Simulation summary

Crystal & Space group & Functional & Result \\
\hline
BaAcF5 & C2/c & DFT (r2SCAN) & nearest-neighbour bond length d(Ac–F) 2.48 Å; nearest-neighbour bond length d(Ba–F) 2.70 Å \\
SrCaPd10 & Pmmm & DFT (r2SCAN) & avg. Bader vol. (Sr) 17.7 Å^3; avg. Bader vol. (Ca) 13.8 Å^3; avg. Bader vol. (Pd) 18.7 Å^3 \\